First-principles data

compound; symmetry; case; theory; remark; result
TS2 for aqueous cleavage of the Ge-Ge bond of Ge(GeH3)(OH)2-GeH3 (germanium cluster model) by HF2⁻; -; "no further explicit waters, etchant at 1 mol/L, associative path; at this point: Ge-Ge breaks"; ωB97M-V/SMD//B3LYP-D4; the vibrations don't confirm a saddle; "Ge(central)–Ge(leaving) Wiberg index 0.05; IAO atomic charge at the Ge centre 1.39 e; IAO charge on the leaving Ge -0.40 e"
Ti2AlN; P63/mmc; cadmium atom occupying an aluminum lattice site; RPBE on r2SCAN geometries; not checked against measurements; heat of solution of cadmium (references: bulk Cd and bulk Al) 0.99 eV
Ge(110):F with one F per top Ge; -; "etch step (*Ge)(*GeF)GeF2 + Cl2(g) → (*Ge)GeClF2 + *GeClF (Cl2 breaking the Ge-Ge chain bond; once the site has reacted with 1 F2), 1.36 nm² surface cell"; r2SCAN+rVV10; not checked against measurements; E(product) − E(separated reactants) -2.80 eV
indium zinc oxide (amorphous, 1 In per 1 Zn); -; "Zn atom (bonded to 4 O; 2.85 Å from the defect) at interstitial H (charge -1; as a hydroxyl; nearest metals In at 2.2 Å, Zn at 2.3 Å, Zn at 2.3 Å, Zn at 2.5 Å and Zn at 2.8 Å)"; r²SCAN; "not checked against measurements; a learned potential made the glass; it may ionize in a larger cell; metals trap two of the electrons, and in HSE06 such forms are almost never as stable as charge +1; without the cell's charged background, about 0.2 eV higher per unit of positive charge; with the core hole its sign may differ"; "Zn 1s BE shift (initial state only) vs. mean Zn BE of the defect-free film 0.06 eV; initial-state chemical shift of the Zn 1s XPS binding energy from the same atom's defect-free value 0.07 eV"
B substituted at the Cu position in non-crystalline Cu50Ta50; -; arithmetic mean over sites; PBEsol on r2SCAN geometries; "not checked against measurements; a learned potential made the glass; only 1 site gave a value; sites were chosen for an easy hop of the host's atom"; "attractive interaction energy with a neighbouring Cu vacancy (negative if repulsive) 0.16 eV; vacancy exchange barrier with a neighboring Cu vacancy 1.00 eV"
rutile GeO2; P42/mnm; Au on Ge's site, charge 0, spin 1/2, about C2h symmetry, nucleus: O with 2 Ge at 1.82 to 1.84 Å and 1 Au at 2.10 Å, 2.1 Å from the atom with the most spin, mean of 2 alike; DD-PBE0 on HSE06 geometries; -; "a_iso(¹⁷O) -105 MHz; ¹⁷O anisotropic HFCC A_aniso (A∥ = A_iso + 2A_aniso) -34.2 MHz; ¹⁷O NQCC 8.57 MHz; local spin population from Voronoi analysis 0.198 electrons"
amorphous-phase Ga2O3; -; O atom (bonded to 3 Ga at 1.90 to 1.93 Å), non-defective cell, melt-quench realization 6; LAK on r2SCAN geometries; "such values missed their lab check; a learned potential made the glass"; electric quadrupole coupling constant C_Q of the O-17 nucleus 4.60 MHz
4H-SiC; P63mc; pair made of antisite carbon on the silicon sublattice and a phosphorus atom occupying a silicon lattice site, Si(k) and Si(k) sites, total magnetization 1 μ_B (q = 0) and 0 μ_B (q = -1); r2SCAN + one-dimensional multiphonon theory with HSE06 coupling; "one charge is never the lowest (negative U); such values missed their lab check badly, and real capture can be far faster"; direct non-radiative multiphonon capture cross-section for electrons at room temperature, defect initially in charge state 0 1.2e-16 cm²
zinc-blende GaAs; F-43m; pair made of a boron atom occupying a gallium lattice site and a missing arsenic atom, charge 0, spin 1/2, about Cs symmetry, nucleus: Ga with 3 As at 2.50 to 2.62 Å and 1 Ga at 2.86 Å, 4.15 Å from the atom with the most spin, mean of 2 alike; r2SCAN on HSE06 geometries; this charge is never the stable one; local spin population from Voronoi analysis 0.010 electrons
hydroxylated hexagonal La2O3(0001) with 10.0 × 10¹⁴ OH per cm²; -; "band of the bend of OH bonded to three La (the 2nd highest in wavenumber of 3 such; one mode per cell) at the reacting site before the step O-HfCl3* + H2O → O-HfCl2(OH)* + HCl (earlier: HfCl4 binds at O-H and loses Cl as HCl), cell area 1.2 nm²"; PBEsol; "not checked against measurements; one of several forms of this termination; less sure, as it couples to atoms that were held; rough, from few k-points"; infrared intensity per cell, sum of the two in-plane polarizations 290 km/mol
the aqueous equilibrium [Fe(C6H5N3)(H2O)5]³⁺ + C6H5N3 ⇌ [Fe(C6H5N3)2(H2O)4]³⁺ + H2O; -; ligand, in any protonation state: benzotriazole; r2SCAN-D4/SMD//B3LYP-D4 with no outer waters; "the same calculation in ωB97M-V/SMD missed its lab check; the method's mean absolute error on like measurements is 10.1 log units"; common logarithm of the equilibrium binding constant at 25 °C 2.2
α-Al2O3; R-3c; Pd on Al's site, charge -1, spin 1, about C3 symmetry, nucleus: Al with 6 O at 1.81 to 1.99 Å, 3.56 Å from the atom with the most spin, mean of 3 alike; DD-PBE0 on HSE06 geometries; the isotropic part lacks core polarization; "²⁷Al isotropic hyperfine coupling constant 0.94 MHz; axial part b of the aluminum-27 hyperfine interaction (A∥ = A_iso + 2b) 0.48 MHz"
shorted FeCAP made of (001)-oriented Pca21 HfO2 and (111)-oriented, titanium-terminated TiN electrodes; -; 8 cation planes thick, rock-salt TiN strained to fit the film, abrupt single-domain model, polarization counted from cubic fluorite, with 1/2 O removed for each outermost cation at its top interface, polarized toward the top interface, planes counted from the interface that the polarization points away from; r2SCAN+rVV10; not checked against measurements; "mean QTAIM charge of the cations in cation plane 1 2.16 e; mean QTAIM charge of the cations in cation plane 2 2.65 e; mean QTAIM charge of the cations in cation plane 3 2.66 e; mean QTAIM charge of the cations in cation plane 4 2.66 e; mean QTAIM charge of the cations in cation plane 5 2.66 e; mean QTAIM charge of the cations in cation plane 6 2.65 e"
amorphous In-Ga-Zn oxide (In:Ga:Zn = 2:1:2); -; "Ga atom (bonded to 4 O; 2.68 Å from the defect) at interstitial H (charge +1; as a hydroxyl; nearest metals Zn at 2.4 Å, Zn at 2.4 Å, In at 2.5 Å, In at 2.6 Å and Ga at 2.7 Å)"; r²SCAN; "such values missed their lab check; a learned potential made the glass"; "⁷¹Ga quadrupolar coupling constant C_Q 21.9 MHz; asymmetry parameter η of the electric field gradient tensor 0.40"
HfF4 (100); -; ligand transfer F* + Al(C2H5)3 → C2H5* + AlF(C2H5)2, which hands C2H5 to a top Hf atom (originally bonded to 6 F), 1.52 nm² surface cell; ωB97M-V//r2SCAN+rVV10; not checked against measurements; "pre-reaction adsorption energy, negative for a bound state -1.75 eV; ΔE (separated reactants → separated products) 0.10 eV; energy of reaction from the isolated reactants to the adsorbed products, without desorption -1.97 eV; desorption energy (E_des) of the gas-phase product 2.07 eV; reaction energy with the surface in its lowest-energy configuration found, separated reactants to separated products -0.06 eV"
ordered Hf0.5Zr0.5O2; Pc; pair made of an aluminum atom occupying a zirconium lattice site and a nitrogen atom occupying an oxygen lattice site, polar orthorhombic phase, Hf and Zr in alternate (001) planes, charge +1, spin 1/2, on the O site with 1 Hf and 2 Zr at a mean 2.11 Å, about C1 symmetry, nucleus: Zr with 7 O at 2.09 to 2.31 Å, 3.13 Å from the atom with the most spin; PBEsol on HSE06 geometries; -; "CQ(⁹¹Zr) 23.5 MHz; local spin population from Voronoi analysis 0.010 electrons"
first-formed intermediate in the aqueous reaction of H3PO4 with the GaP model cluster Ga(OH)2(H2O)-PH2 that cleaves the gallium–phosphorus bond; -; "2 further explicit waters, etchant at 1 mol/L, a path on which the metal first binds the new group; at this point: with the bond whole and a new group other than water on the metal"; ωB97M-V/SMD//B3LYP-D4; -; "bond order (Wiberg) of the Ga–P linkage to the departing fragment 0.98; IAO atomic charge at the Ga centre 1.11 e; IAO charge on the leaving P -0.19 e"
zinc blende GaN with Be on 4.17% of the cation sites and Ti on 4.17% of the cation sites; -; stress-free, one quasi-random Ga44Be2Ti2N48 cell; r2SCAN+rVV10; -; "mean atomic charge of Ga from Bader analysis 1.65 e; mean atomic charge of Ti from Bader analysis 2.04 e; mean atomic charge of Be from Bader analysis 1.73 e; mean atomic charge of N from Bader analysis -1.67 e"
gaseous NCl; -; name: nitrogen monochloride; binary-encounter-Bethe (BEB) theory on G0W0 levels//ωB97X-D3(BJ); not checked against measurements; "total electron impact ionisation cross-section at 100 eV 4.76 Å²; total electron impact ionisation cross-section at 200 eV 3.83 Å²; total electron impact ionisation cross-section at 500 eV 2.27 Å²; total electron impact ionisation cross-section at 1000 eV 1.38 Å²"
Ta2AlC; P63/mmc; B trapped at a vacancy of Ta, B next to 2 Al and 4 Ta, one Al atom moved from its own site to a site of Ta; r²SCAN; -; "net Bader charge of boron -1.45 e; QTAIM atomic basin volume of B 17.4 Å^3"
Al2Sc; Fd-3m; free-standing 1.69 nm thick (110) film, 13 atomic layers, both faces Al-terminated, 300 K, current along [001]; RPBE on rescaled r2SCAN geometries; not checked against measurements; "ballistic Landauer conductance per width 7.27 G₀/nm; ballistic conductance per unit cross-sectional area 0.329 ×10¹⁵ S/m²; (G_bal/A)/(G_bal/A)_bulk 0.629; conductivity ratio σ/σ_bulk assuming equal, constant relaxation times 0.404"
gallium zinc oxide (amorphous, 5 Ga per 1 Zn); -; "O atom (bonded to 3 Ga; 3.01 Å from the defect) at interstitial H (charge +1; as a hydroxyl; nearest metals Ga at 2.4 Å, Ga at 2.5 Å, Ga at 2.7 Å, Ga at 3.1 Å and Ga at 3.4 Å)"; r²SCAN; "not checked against measurements; a learned potential made the glass; includes a lasting rearrangement of the glass; without the cell's charged background, about 0.2 eV higher per unit of positive charge; with the core hole its sign may differ"; "O 1s BE shift (initial state only) vs. mean O BE of the defect-free film 0.44 eV; initial-state chemical shift of the O 1s XPS binding energy from the same atom's defect-free value 0.25 eV"
AlAs; F-43m; primary knock-on arsenic atom, 144-atom simulation box at 0 K, individual trajectory at recoil energy 17.2 eV, 4 bonded Al neighbours, impulse along [0.75 0.4 1] at 54° to the direction towards one of them, As atom 3.8 Å forward along the recoil axis and 1.4 Å off it; r2SCAN molecular dynamics; -; "recoil atom kinetic energy after 6.4 fs 16.43 eV; recoil atom kinetic energy after 8.13 fs 16.05 eV; recoil atom kinetic energy after 13.45 fs 14.72 eV; recoil atom kinetic energy after 19.02 fs 13.43 eV; recoil atom kinetic energy after 26.86 fs 11.73 eV; recoil atom kinetic energy after 40.01 fs 8.02 eV"
the reaction CH4* → CH3* + H* on Si-terminated CoSi2(111) precovered with 5.4 CH3 per nm²; -; 1.12 nm² cell; RPBE//rev-vdW-DF2; "the surface itself rearranges; the layer rearranges into a lower form than its reference"; reverse Ea relative to isolated adsorbed products 2.02 eV
amorphous In-Ga-Zn oxide (In:Ga:Zn = 1:1:2); -; "O atom (bonded to 2 Ga and 1 Zn; 2.91 Å from the defect) at an O vacancy holding one H (charge -1; as H on metal; the missing O was bonded to 2 Ga and 1 Zn; nearest metals Ga at 1.5 Å, Ga at 1.7 Å, Zn at 2.1 Å, Zn at 3.2 Å and Zn at 3.4 Å)"; r²SCAN; "not checked against measurements; a learned potential made the glass; metals trap two of the electrons, and in HSE06 such forms are almost never as stable as charge +1; without the cell's charged background, about 0.2 eV higher per unit of positive charge; with the core hole its sign may differ"; "O 1s BE shift (initial state only) vs. mean O BE of the defect-free film -0.08 eV; initial-state chemical shift of the O 1s XPS binding energy from the same atom's defect-free value -0.12 eV"
subsurface interstitial B under the Si/Ti-terminated C54-TiSi2(131) surface; -; a < b < c axes, 1.4 B atoms/nm² coverage, favoured site 2.15 to 4.3 Å below the surface; rev-vdW-DF2; -; "B local vibrational mode (LVM) frequency, lowest of three, host frozen 475 1/cm; vibrational wavenumber of B in the frozen host (intermediate mode of three) 525 1/cm; highest of the three vibrational frequencies of B (host atoms fixed) 641 1/cm"
free-standing ZrO2 slab (parent phase: polar orthorhombic Pca21, orientation: (010), cation layers: 2); -; polar along c, each face carrying 2 × 2 F in place of 2 O per 27 Å²; HSE06 on r2SCAN+rVV10 geometries; "this method missed its lab check; it may have no barrier to the lower form; only metastable; the k-mesh can miss a band edge"; ionisation energy from the bulk band edge (mean of both faces) 10.82 eV
bare Ru(0001) surface; -; ordered monolayer of the phosphonic acid C12H27O3P (R-PO(OH)2 → RPO3H* + ½ H2, R = dodecyl); BEEF-vdW on rev-vdW-DF2 geometries; "not checked against measurements; a small difference, which magnifies errors"; "reaction energy per additional molecule as coverage goes from 3.17 to 3.97 nm⁻² (negative if favourable) -2.2 eV; reaction energy per additional molecule as coverage goes from 3.97 to 4.54 nm⁻² (negative if favourable) -0.6 eV"
clean Pd(111) surface; -; "surface Pd atom (bonded to H and 9 Pd; level with the adsorbate-free surface's top heavy atom; one of 3 alike) beside the adsorbed product of the step H2O → OH* + H* (H2O dissociates at a bond to H), surface coverage 0.95 nm⁻²"; r2SCAN on r2SCAN+rVV10 geometries; the product may have lower forms; "Pd Bader charge (ground state) 0.01 e; Bader atomic charge q(Pd) in the core-hole final state, hole charge counted 0.19 e"
the reaction Si3H8* → SiH3SiHSiH3* + H* on Co/Si-terminated CoSi(100) precovered with 3.2 Me-amd per nm²; -; 1.56 nm² cell, Me-amd: N,N'-dimethylacetamidinate; harmonic transition-state theory on RPBE//rev-vdW-DF2; "the layer has a lower arrangement that the search missed; the barrier may be far too high, as the path may not begin at the reactant's lowest pose"; log10 of the reactive uptake coefficient at 300 °C, excluding site blocking by the layer -37.9
LaCl3 (10-10); -; reaction La(Me2amd)3* → La vacancy + La(Me2amd)3(g) (Me2amd = N,N'-dimethylacetamidinate) at a top La atom (originally bonded to 8 Cl), 1.96 nm² surface cell; RPBE//r2SCAN+rVV10; "not checked against measurements; a state may be metastable"; etch product desorption energy -0.25 eV
SrF2; Fm-3m; CaF2-type, under uniaxial tensile stress along [110]; r²SCAN; past the first instability in r2SCAN; "transverse strain perpendicular to the loading direction and to [001] at 15% tensile strain -4.3 %; transverse strain perpendicular to the loading direction and to [001] at 17.5% tensile strain -4.7 %; transverse strain perpendicular to the loading direction and to [001] at 20% tensile strain -5.2 %; transverse strain perpendicular to the loading direction and to [001] at 22.5% tensile strain -5.5 %; transverse strain perpendicular to the loading direction and to [001] at 25% tensile strain -5.9 %; transverse strain perpendicular to the loading direction and to [001] at 27.5% tensile strain -6.2 %"